Simulation summary

crystal; space group; functional; result
rhombohedral CsCeS2; R-3m, rhombohedral; r2SCAN+rVV10; "n-type DOS effective mass 0.96 m_0; effective DOS Nc (T = 300 K) 2.4e+19 cm⁻³; CB1–CB2 separation within the CBM spin channel 0.22 eV; opposite-spin CB edge relative to the overall CB minimum 0.12 eV; hole effective mass 37 m_0; valence band DOS mass 21 m_0"
trigonal Rb2HoYO4; P-3m1, trigonal; r²SCAN; "n-type DOS effective mass 1.4 m_0; effective DOS Nc (T = 300 K) 4.2e+19 cm⁻³; energy difference between the first and second conduction bands 0.53 eV; hole effective mass 3.6 m_0; valence band DOS mass 6.9 m_0; effective valence band density of states (300 K) 4.6e+20 cm⁻³"
rhombohedral Rb2K2BeP2; R-3m, rhombohedral; r2SCAN+rVV10; "n-type DOS effective mass 0.32 m_0; effective DOS Nc (T = 300 K) 4.6e+18 cm⁻³; energy difference between the first and second conduction bands 1.66 eV; hole effective mass 2.7 m_0; valence band DOS mass 5.9 m_0; effective valence band density of states (300 K) 3.6e+20 cm⁻³"
Ag2TiF6; P42/mnm; r²SCAN; "n-type DOS effective mass 5.3 m_0; effective DOS Nc (T = 300 K) 3e+20 cm⁻³; energy difference between the first and second conduction bands 0.05 eV; hole effective mass 11 m_0; valence band DOS mass 17 m_0; effective valence band density of states (300 K) 1.7e+21 cm⁻³"
monoclinic CaNi2O4; P2/c, monoclinic; r2SCAN+U; "n-type DOS effective mass 2.1 m_0; effective DOS Nc (T = 300 K) 7.4e+19 cm⁻³; CB1–CB2 separation within the CBM spin channel 0.07 eV; opposite-spin CB edge relative to the overall CB minimum 0.26 eV; hole effective mass 5.1 m_0; valence band DOS mass 5.1 m_0"
monoclinic C14H10O4; P2/c, monoclinic; r2SCAN+rVV10; "n-type DOS effective mass 1.4 m_0; effective DOS Nc (T = 300 K) 4.3e+19 cm⁻³; energy difference between the first and second conduction bands 0.00 eV; hole effective mass 2.4 m_0; valence band DOS mass 6.4 m_0; effective valence band density of states (300 K) 4.1e+20 cm⁻³"
trigonal Rb2LiCrBr6; P-3m1, trigonal; r2SCAN+U+rVV10; "n-type DOS effective mass 5.8 m_0; effective DOS Nc (T = 300 K) 3.5e+20 cm⁻³; CB1–CB2 separation within the CBM spin channel 0.11 eV; hole effective mass 1.4 m_0; valence band DOS mass 1.3 m_0; effective valence band density of states (300 K) 3.8e+19 cm⁻³"
Ag2SiF6; C2/m; r²SCAN; "n-type DOS effective mass 0.56 m_0; effective DOS Nc (T = 300 K) 1.1e+19 cm⁻³; energy difference between the first and second conduction bands 3.62 eV; hole effective mass 12 m_0; valence band DOS mass 11 m_0; effective valence band density of states (300 K) 9.3e+20 cm⁻³"
triclinic KBi(IO3)3(OH); P-1, triclinic; r²SCAN; "n-type DOS effective mass 4.3 m_0; effective DOS Nc (T = 300 K) 2.3e+20 cm⁻³; energy difference between the first and second conduction bands 0.04 eV; hole effective mass 2.6 m_0; valence band DOS mass 3.6 m_0; effective valence band density of states (300 K) 1.7e+20 cm⁻³"
triclinic Li2AgHgF8; P-1, triclinic; r²SCAN; "n-type DOS effective mass 15 m_0; effective DOS Nc (T = 300 K) 1.5e+21 cm⁻³; CB1–CB2 separation within the CBM spin channel 0.18 eV; hole effective mass 2.5 m_0; valence band DOS mass 7.5 m_0; effective valence band density of states (300 K) 5.1e+20 cm⁻³"
SrPtH2Cl8; P-1; r2SCAN+rVV10; "n-type DOS effective mass 4.2 m_0; effective DOS Nc (T = 300 K) 2.1e+20 cm⁻³; energy difference between the first and second conduction bands 0.16 eV; hole effective mass 3.4 m_0; valence band DOS mass 4.2 m_0; effective valence band density of states (300 K) 2.2e+20 cm⁻³"
trigonal CsNaB2Cl8; P-3, trigonal; r2SCAN+rVV10; "n-type DOS effective mass 4.0 m_0; effective DOS Nc (T = 300 K) 2e+20 cm⁻³; energy difference between the first and second conduction bands 0.00 eV; hole effective mass 5.6 m_0; valence band DOS mass 7.4 m_0; effective valence band density of states (300 K) 5.1e+20 cm⁻³"
CeV3(BO3)4; R32; r2SCAN+U; "n-type DOS effective mass 13 m_0; effective DOS Nc (T = 300 K) 1.2e+21 cm⁻³; CB1–CB2 separation within the CBM spin channel 0.01 eV; valence band DOS mass 32 m_0; effective valence band density of states (300 K) 4.6e+21 cm⁻³; E(VB) − E(VB−1) in the spin channel of the valence-band maximum 0.70 eV"
tetragonal CaSn3Te4; I4/mmm, tetragonal; r2SCAN+rVV10; "n-type DOS effective mass 0.45 m_0; effective DOS Nc (T = 300 K) 7.5e+18 cm⁻³; energy difference between the first and second conduction bands 0.00 eV; hole effective mass 0.045 m_0; valence band DOS mass 0.064 m_0; effective valence band density of states (300 K) 4e+17 cm⁻³"
tetragonal Mg30MnVO32; P4/mmm, tetragonal; r2SCAN+U; "n-type DOS effective mass 0.29 m_0; effective DOS Nc (T = 300 K) 3.8e+18 cm⁻³; CB1–CB2 separation within the CBM spin channel 0.89 eV; opposite-spin CB edge relative to the overall CB minimum 0.03 eV; valence band DOS mass 16 m_0; effective valence band density of states (300 K) 1.5e+21 cm⁻³"
RbMnPO4; P21; r2SCAN+U; "n-type DOS effective mass 0.50 m_0; effective DOS Nc (T = 300 K) 8.9e+18 cm⁻³; CB1–CB2 separation within the CBM spin channel 1.37 eV; hole effective mass 4.9 m_0; valence band DOS mass 9.2 m_0; effective valence band density of states (300 K) 7e+20 cm⁻³"
orthorhombic Ag3At2Cl; Imm2, orthorhombic; r2SCAN+rVV10; "n-type DOS effective mass 0.14 m_0; effective DOS Nc (T = 300 K) 1.3e+18 cm⁻³; energy difference between the first and second conduction bands 2.30 eV; hole effective mass 0.60 m_0; valence band DOS mass 0.79 m_0; effective valence band density of states (300 K) 1.7e+19 cm⁻³"
monoclinic Ag3OsBr2F6; C2/m, monoclinic; r²SCAN; "n-type DOS effective mass 23 m_0; effective DOS Nc (T = 300 K) 2.8e+21 cm⁻³; CB1–CB2 separation within the CBM spin channel 0.00 eV; hole effective mass 1.6 m_0; valence band DOS mass 2.2 m_0; effective valence band density of states (300 K) 8e+19 cm⁻³"
triclinic C13H11N3O; P-1, triclinic; r2SCAN+rVV10; "n-type DOS effective mass 4.8 m_0; effective DOS Nc (T = 300 K) 2.7e+20 cm⁻³; energy difference between the first and second conduction bands 0.11 eV; hole effective mass 15 m_0; valence band DOS mass 9.7 m_0; effective valence band density of states (300 K) 7.5e+20 cm⁻³"
PbPa2MoO8; Cmmm; r²SCAN; "n-type DOS effective mass 7.2 m_0; effective DOS Nc (T = 300 K) 4.8e+20 cm⁻³; CB1–CB2 separation within the CBM spin channel 0.47 eV; hole effective mass 38 m_0; valence band DOS mass 17 m_0; effective valence band density of states (300 K) 1.8e+21 cm⁻³"
monoclinic LiMoO2; C2/m, monoclinic; r2SCAN+U; "n-type DOS effective mass 8.9 m_0; effective DOS Nc (T = 300 K) 6.7e+20 cm⁻³; CB1–CB2 separation within the CBM spin channel 0.03 eV; hole effective mass 5.3 m_0; valence band DOS mass 9.7 m_0; effective valence band density of states (300 K) 7.6e+20 cm⁻³"
Ba4Pd3O9; P1; r²SCAN; "n-type DOS effective mass 5.0 m_0; effective DOS Nc (T = 300 K) 2.8e+20 cm⁻³; energy difference between the first and second conduction bands 0.02 eV; hole effective mass 10 m_0; valence band DOS mass 9.6 m_0; effective valence band density of states (300 K) 7.5e+20 cm⁻³"
monoclinic Rb3Ca(PO4)2; C2/m, monoclinic; r²SCAN; "n-type DOS effective mass 1.4 m_0; effective DOS Nc (T = 300 K) 4e+19 cm⁻³; hole effective mass 4.3 m_0; valence band DOS mass 7.4 m_0; effective valence band density of states (300 K) 5.1e+20 cm⁻³; E(VB) − E(VB−1) in the spin channel of the valence-band maximum 0.02 eV"
BaEuI2F2; P4mm; r2SCAN+rVV10; "n-type DOS effective mass 0.46 m_0; effective DOS Nc (T = 300 K) 7.9e+18 cm⁻³; CB1–CB2 separation within the CBM spin channel 0.00 eV; opposite-spin CB edge relative to the overall CB minimum 0.08 eV; valence band DOS mass 34 m_0; effective valence band density of states (300 K) 4.9e+21 cm⁻³"
rhombohedral Ba6SrZr(BO3)6; R-3, rhombohedral; r²SCAN; "n-type DOS effective mass 8.5 m_0; effective DOS Nc (T = 300 K) 6.2e+20 cm⁻³; energy difference between the first and second conduction bands 0.00 eV; hole effective mass 7.6 m_0; valence band DOS mass 15 m_0; effective valence band density of states (300 K) 1.4e+21 cm⁻³"
triclinic C18H12N2O4; P-1, triclinic; r2SCAN+rVV10; "n-type DOS effective mass 7.2 m_0; effective DOS Nc (T = 300 K) 4.8e+20 cm⁻³; energy difference between the first and second conduction bands 0.26 eV; hole effective mass 4.3 m_0; valence band DOS mass 6.6 m_0; effective valence band density of states (300 K) 4.3e+20 cm⁻³"
tetragonal BaCdBiF; P4/nmm, tetragonal; r2SCAN+rVV10; "n-type DOS effective mass 0.35 m_0; effective DOS Nc (T = 300 K) 5.2e+18 cm⁻³; energy difference between the first and second conduction bands 0.74 eV; hole effective mass 0.41 m_0; valence band DOS mass 2.4 m_0; effective valence band density of states (300 K) 9.2e+19 cm⁻³"
tetragonal CaLaMo2O8; I-4, tetragonal; r2SCAN+U; "n-type DOS effective mass 3.7 m_0; effective DOS Nc (T = 300 K) 1.8e+20 cm⁻³; CB1–CB2 separation within the CBM spin channel 0.03 eV; valence band DOS mass 22 m_0; effective valence band density of states (300 K) 2.6e+21 cm⁻³; E(VB) − E(VB−1) in the spin channel of the valence-band maximum 2.60 eV"
KNbS3; P21/m; r2SCAN+rVV10; "n-type DOS effective mass 1.5 m_0; effective DOS Nc (T = 300 K) 4.5e+19 cm⁻³; energy difference between the first and second conduction bands 1.11 eV; hole effective mass 0.82 m_0; valence band DOS mass 1.7 m_0; effective valence band density of states (300 K) 5.3e+19 cm⁻³"
trigonal RbBiHgF6; P312, trigonal; r²SCAN; "n-type DOS effective mass 16 m_0; effective DOS Nc (T = 300 K) 1.6e+21 cm⁻³; energy difference between the first and second conduction bands 1.61 eV; hole effective mass 9.3 m_0; valence band DOS mass 16 m_0; effective valence band density of states (300 K) 1.7e+21 cm⁻³"
monoclinic Cs2SiSe3; C2/m, monoclinic; r2SCAN+rVV10; "n-type DOS effective mass 1.6 m_0; effective DOS Nc (T = 300 K) 5.2e+19 cm⁻³; energy difference between the first and second conduction bands 0.58 eV; hole effective mass 2.9 m_0; valence band DOS mass 3.0 m_0; effective valence band density of states (300 K) 1.3e+20 cm⁻³"
Cs3RbCd2Br8; P-3m1; r2SCAN+rVV10; "n-type DOS effective mass 0.40 m_0; effective DOS Nc (T = 300 K) 6.4e+18 cm⁻³; energy difference between the first and second conduction bands 0.89 eV; hole effective mass 3.9 m_0; valence band DOS mass 5.3 m_0; effective valence band density of states (300 K) 3.1e+20 cm⁻³"